Calculated properties

Cd$_{4}$SSe$_{2}$Te in Pmm2 by PBE => Se–neighbour distance averaged over the 4 closest atoms 2.693 angstrom
CdSSeZn in I2$_{1}$2$_{1}$2$_{1}$ by PBEsol => Se–neighbour distance averaged over the 4 closest atoms 2.536 angstrom